Computed values

When the etch step (*O)3Si(OH) + HF(g) + HF(g) → (*O)2SiF(OH) + *OH + HF(g) (HF breaking the Si-O back bond, with a second HF as the proton's relay) on amorphous SiO₂ slab with an areal density of 4.1 OH per nm² (1.45 nm² cell, Si site starting with 1.59, 1.61, 1.64 and 1.65 Å bonds to O) is calculated with rev-vdW-DF2//r2SCAN+rVV10 (remark: not checked against measurements; a better way to the gas may need less; one patch of a glass that a learned potential made; one site of one small amorphous model; the surface is metastable, as it has a lower form), the desorption energy of the gaseous product is 0.30 eV.

When the gas-phase dissociative electron attachment e⁻ + GaCl2(NEt2) → GaCl(NEt2)⁻ + Cl is calculated with B2GP-PLYP-D3(BJ)//ωB97X-D3(BJ) (remark: not checked against measurements), the thermochemical threshold energy at 0 K is 2.04 eV.

We ran rev-vdW-DF2 on HNCO adsorbed on the bare (111) facet of Cu (molecular adsorbate, areal density 1.14 nm⁻²) (remark: the same calculation in r2SCAN+rVV10 missed its lab check) and found that its adsorption energy (negative if bound) is -0.26 eV.

We ran optB88-vdW//rev-vdW-DF2 on an adlayer of Cp on Si-terminated ZrSi2(021) (axes c < a < b) (surface cell area 1.53 nm²) (remark: not checked against measurements; at best metastable in rev-vdW-DF2; a forced packing, past saturation) and found that its mean formation energy per adsorbate (6.6 per nm², against CH4(g) and H2(g)) is 6.40 eV.

When a Zn atom (bonded to 4 O; 2.71 Å from the defect) at interstitial H (charge -1; as a hydroxyl; nearest metals Zn at 2.3 Å, Zn at 2.3 Å, Zn at 2.6 Å, Zn at 2.7 Å and Zn at 2.9 Å) in amorphous InZnO_x (In/Zn = 1/5) is calculated with HSE06 on r2SCAN geometries (remark: such values missed their lab check; a learned potential made the glass; it may ionize in a larger cell; metals trap two of the electrons, and in HSE06 such forms are almost never as stable as charge +1), the quadrupole coupling C_Q of ⁶⁷Zn is -18.3 MHz.

When a B-for-C substitution neighboring a B-for-C substitution in 4H-silicon carbide (4H polytype, charge -1, spin 1/2, on the quasi-cubic site of C and the quasi-cubic site of C, about Cs symmetry, nucleus: Si with 3 C at 1.89 to 1.90 Å and 1 B at 1.92 Å, 1.92 Å from the atom with the most spin, mean of 2 alike) is calculated with r2SCAN on HSE06 geometries, the net spin on the atom (in its Voronoi cell) is 0.001 electrons.

We ran PBEsol + Landauer transport on the CsCl-type RuAl(110) / about 10 Å of melt-quenched TiN / CsCl-type RuAl(110) junction (small samples, N = 3, lowest-energy one taken, film stack named from the bottom layer upward, close-packed directions parallel) (remark: the same calculation in r2SCAN missed its lab check on sharp joins of pure metals; a learned potential made the glass) and found that its specific resistance is 5.09 fΩ m², its mean electron reflection probability is 87.4 % and its Landauer conductance per area is 0.1716 ×10¹⁵ S/m².

We ran HSE06 on r2SCAN geometries on boron arsenide (space group F4̄3m) ([100] tensile deformation with full transverse and shear relaxation) (remark: the same calculation in r2SCAN missed its lab check) and found that its ideal tensile strength (estimated at r2SCAN's peak strain) is 56.2 GPa.

When ZrO₂ in the polar orthorhombic Pca2_1 phase ((001)-oriented film under +1% epitaxial (biaxial) strain, coherent polarization switching through the tetragonal phase) is calculated with HSE06 on r2SCAN+rVV10 geometries (remark: not checked against measurements), the switching barrier is 41.8 meV per formula unit.

We ran r2SCAN+rVV10 on single V atom on freestanding pristine monolayer 1H-WSe₂ (remark: this method missed its lab check; a lower state that displaces an atom of the sheet isn't counted) and found that its binding energy (at its deepest site, against the free atom, positive if bound) is 1.59 eV and its energy relative to bulk V (at its deepest site) is 3.32 eV.

We ran rev-vdW-DF2//r2SCAN+rVV10 on the removal of one surface atom as Ru(g) on RuAl (110) surface, bare before adsorption, with 4.0 × 10¹⁴ H atoms/cm² adsorbed (1.00 nm² surface cell) (remark: not checked against measurements; an upper bound; r2SCAN+rVV10's magnetism here may be an artefact) and found that its removal energy (at the easiest site found, with any ligands taken from the surface) is 7.76 eV.

When the aqueous GaCl₂(H₂O)-SbH₂ + HF reaction (Ga–Sb cleavage, GaSb cluster model) (3 additional explicit H₂O, etchant at 1 mol L⁻¹, path starting with binding of the new group at the metal center) is calculated with ωB97M-V/C-PCM//B3LYP-D4 (remark: this method missed its lab check; includes the metal's uptake of water; the metal may hold too few waters), the Gibbs energy of the reactant complex relative to the separated reactants (25 °C) is 6.2 kJ/mol, the Gibbs energy of the first transition state relative to the separated reactants (Ga-F forms and H transfer, 25 °C) is 39.9 kJ/mol, the Gibbs energy of the first intermediate relative to the separated reactants (with the bond whole and a new group other than water on the metal, 25 °C) is 13.6 kJ/mol, the Gibbs energy of the second transition state relative to the separated reactants (H transfer, 25 °C) is 90.9 kJ/mol, the Gibbs energy of the second intermediate relative to the separated reactants (with the bond whole and a new group other than water on the metal, 25 °C) is 79.2 kJ/mol and the Gibbs energy of the third transition state relative to the separated reactants (Ga-Sb breaks, 25 °C) is 62.1 kJ/mol.

When the gas-phase dissociation GeH2Br⁺ → GeHBr + H⁺ is calculated with ωB97M-V//ωB97X-D3(BJ) (remark: not checked against measurements), the dissociation energy at 0 K is 7.47 eV.

When an In atom (neighbours O at 2.04, 2.09, 2.13, 2.19 and 2.37 Å; nearest metal In at 3.24 Å; 2.88 Å from the defect) at interstitial H (charge +1; as a hydroxyl; nearest metals In at 2.5 Å, In at 2.7 Å, In at 2.7 Å, In at 2.9 Å and In at 3.2 Å) in amorphous InGaO_x (In/Ga = 3/1) is calculated with LAK on r2SCAN geometries (remark: such values missed their lab check, which had only other elements; a learned potential made the glass), the quadrupole coupling C_Q of ¹¹⁵In is -103 MHz and the field-gradient asymmetry η is 0.71.

When a free pair of neutral tantalum and platinum atoms (lowest state found, classical two-body scattering using the repulsive portion of V(R), COM collision energy) is calculated with scalar-relativistic Hartree-Fock (remark: not checked against measurements), the momentum-transfer cross section (at 100 eV) is 5.26 Å², the momentum-transfer cross section (at 300 eV) is 3.57 Å², the momentum-transfer cross section (at 1000 eV) is 2.17 Å² and the momentum-transfer cross section (at 3000 eV) is 1.29 Å².

We ran optB88-vdW//rev-vdW-DF2 on conversion of the ring species cyclo[CCHCH(O)CHCH]* to cyclo[CCCH(O)CHCH]* with release of H* onto Ru(101̄1) (remark: the same calculation in rev-vdW-DF2 missed its lab check) and found that its activation barrier from the adsorbed reactant is 0.96 eV.

We ran r2SCAN+rVV10//rev-vdW-DF2 on the reaction Ir(CH₂CHCH₂)₃* → Ir(CH₂CHCH₂)₂* + CH₂CHCH₂* on Si-terminated IrSi(011) (axes b < a < c) (remark: the same calculation in rev-vdW-DF2 missed its lab check; the barrier may be far too high, as the path may not begin at the reactant's lowest pose; DFT didn't follow the whole path) and found that its activation barrier from the adsorbed reactant is 0.71 eV and its energy of the transition state relative to the gas-phase reactant is -1.92 eV.

When the etch reaction 1/2 Y2O3(s) + 3 HCl(g) + NH3(g) → YCl3(NH3)(g) + 1.5 H2O(g) of Y₂O₃ in its bulk form (space group Ia-3) is calculated with r2SCAN+rVV10, the overall reaction energy per atom removed is -0.32 eV.

We ran r2SCAN with a full core hole on an O atom (neighbours Ga at 1.83 Å (which has 4 O), Zn at 1.86 Å (4 O), In at 2.04 Å (5 O); 3.11 Å from the defect) at an O vacancy (charge 0; the missing O was bonded to 1 In and 3 Zn; nearest metals In at 1.2 Å, Zn at 2.0 Å, Zn at 2.4 Å, Zn at 2.8 Å and Zn at 3.3 Å) in amorphous phase of In-Ga-Zn-O with 3:1:1 cation stoichiometry (1 eV broadening, energies calibrated against the measured ZnO peak) (remark: such values missed their lab check; a learned potential made the glass) and found that its onset of the O K-edge absorption (where the cross-section reaches 0.25 Mb) is 532.32 eV, its centroid of the O K-edge absorption (over 528 to 548 eV) is 538.69 eV and its peak energy of the O K-edge absorption (the only peak) is 536.2 eV.

We ran r2SCAN+rVV10 on hydroxylated monoclinic HfO₂(001), with 7.6 bridging OH per nm², after replacing 1.9 OH per nm² by F (1.05 nm² surface cell) and found that its number of broken back bonds in the cell is 0.0.

When a Cl atom (bonded to Ta, and to Ir of the surface; one of 2 alike) of intact adsorbed TaCl5 on Ir(111)-(2×2) with 0.25 ML of O in fcc sites (surface concentration Γ = 0.98 nm⁻²) is calculated with RPBE ΔSCF on r2SCAN+rVV10 geometries (remark: not checked against measurements; at best metastable, as a reacted form is lower; a bond of the surface opens), the core-level Cl 2p3/2 binding-energy shift (relative to Cl bonded to Ta in gaseous TaCl5, 2.32 Å from its heavy neighbour, after adding the adsorbate-free surface's work function) is -2.02 eV.

We ran a mean-field microkinetic model on r2SCAN+rVV10//rev-vdW-DF2 (worse than guessing on published processes) on thermal ALD of MoSi2 on Si-terminated tetragonal MoSi2(112) from MoCl4, then SiH3Cl (doses: 10 Pa for 2 s then 100 Pa for 10 s, with 5 s purges) (remark: this model missed its lab check; some by-products' volatility is assumed; saturation is unsure, as dense layers rebuild the surface; a dose's limit may be the assumed depth at some temperatures) and found that its lowest temperature of the ALD window (scanned from 50 to 400 °C) is 375 °C and its highest temperature of the ALD window (scanned from 50 to 400 °C) is 400 °C.

When the reaction RhCl⁺(g) → Rh⁺(g) + Cl(g) is calculated with ωB97M-V//ωB97X-D3(BJ) (remark: not checked against measurements; an atom's spin-orbit lowering may be too small), the dissociation energy at 0 K is 1.82 eV.

We ran HSE06 on r2SCAN geometries on an O atom (neighbours Ga at 1.91 Å (which has 4 O), Ga at 1.94 Å (4 O), Ga at 1.96 Å (4 O); 2.22 Å from the defect) at an O vacancy (charge +1; the missing O was bonded to 3 Ga; nearest metals Ga at 1.6 Å, Ga at 1.8 Å, Ga at 1.9 Å, Ga at 3.3 Å and Zn at 3.5 Å) in amorphous GaZnO_x (Ga/Zn = 2/1) (remark: not checked against measurements; a learned potential made the glass; it may ionize in a larger cell; this form is never the stable one in HSE06) and found that its isotropic ¹⁷O hyperfine coupling is -129 MHz, its principal ¹⁷O hyperfine value (smallest in size) is -119 MHz, its principal ¹⁷O hyperfine value (middle in size) is -119 MHz and its principal ¹⁷O hyperfine value (largest in size) is -149 MHz.